Computed values

| Compound | Space group | Case | Method | Result |
|---|---|---|---|---|
| HgIn4P4S | R3m, #160 | O_P, under growth conditions most conducive to the defect, on the 3a site at (0, 0, 0.05) | r2SCAN+rVV10 with HSE06 band edges | formation energy with Fermi level at valence band top (charge +1) 1.26 eV; formation energy with Fermi level at valence band top (charge -1) 3.33 eV |
| InP | - | Cl_i, at the allowed chemical potentials that minimize its formation energy | r2SCAN+rVV10 with HSE06 band edges | formation energy with Fermi level in mid gap 2.62 eV |